DFT-PBE predicts that TiNbRu2(110) in Fm-3m (8.8 Å thick layer) has a surface energy of 2.10 J/m2.
PET-MAD-S 1.6 (machine-learned potential) predicts that Ta2MoSi6 in C222 has a formation energy of -0.43 eV/atom.
DFT (r2SCAN) gives NaAgSc2Te2Se2 in P4/mmm a density of 5.480 g/cm³, a mean distance to the nearest neighbour of 2.856 Å, a lattice constant a of 5.713 Å, a lattice constant c of 5.887 Å, a mean distance from Te to its 6 nearest neighbours of 2.885 Å and a mean distance from Se to its 6 nearest neighbours of 2.885 Å.
LAK gives MgZnNF(11-20) in P-6m2 (7.0 Å thick layer) (remark: doubtful: it includes the strain energy of another functional's geometry) a surface energy of 0.68 J/m2.
DFT-PBE gives YCoNi4 in Cmmm a density of states within about 0.4 eV of the Fermi level of 1.133 states/eV per atom, a spin polarisation near the Fermi level of -46.74 % and a largest spin moment on one atom of 1.380 μB.
r2SCAN+SOC predicts that ordered Sn0.5Ge0.5 in P-3m1 has a density of states within about 0.4 eV of the Fermi level of 0.181 states/eV per atom.
PET-OMAD-S (machine-learned potential) gives W2MoGeSi5(010) in Cm (6.8 Å thick layer) a surface energy of 2.15 J/m2.
AM05 predicts that Li9Sb2As in Cmcm has a hole mass (harmonic mean over directions) of 0.446 m_e and an energy of mixing from Li3Sb and Li3As in the P63/mmc structure of 7.971 meV/atom.
DFT (r2SCAN) predicts that the (100) surface of SnSiO4 in P-421m (6.8 Å film) has an electron affinity of 5.18 eV.
PBE0@PBE predicts that InAlSb2 in P3m1 has a calculated band gap of 1.58 eV.
PBEsol+D3 gives a neutral interstitial Cu atom (Cu_i) in MgCdZn4O6 in R3 (relative to the pure elements, supercell of 24 atoms) (remark: doubtful: it includes the strain energy of another functional's geometry) a formation energy of 3.64 eV.
DFT (r2SCAN) predicts that Ti2Ni2GeSi in P2_1/m has a density of states within about 0.4 eV of the Fermi level of 0.485 states/eV per atom.
DFT (r2SCAN) predicts that BPS4(100) in I-4 (5.3 Å thick layer) has a mean distance to the nearest neighbour of 1.930 Å, a distance between the film's outermost nuclei of 3.369 Å and a shortest distance between two atoms of 1.836 Å.
hybrid DFT (HSE06) predicts that wolframite-type ZnWO4(001) (7.5 Å thick layer) has a calculated band gap of 4.18 eV.
DFT-PBEsol predicts that vacancy-ordered double perovskite Cs2SnBr6 (remark: doubtful) has a mean electronic relative permittivity of 3.637 and a long-wavelength refractive index (mean over directions) of 1.907.
vdW-DF2 predicts that a nanosheet of InBr in Cmcm (2 layers thick) has an ionization potential of 5.33 eV.